DFT results

near-interface Si dangling bond (three Si–C back bonds) in SiO2/4H-SiC(11-20) after H addition, depth 0.8 Å in 4H-SiC, interface 1 by r2SCAN meta-GGA (remark: one site in one model; shallow levels aren't counted; a lower structure may be missing) => most stable charge state from the VBM to the CBM of 4H-SiC 0.00 e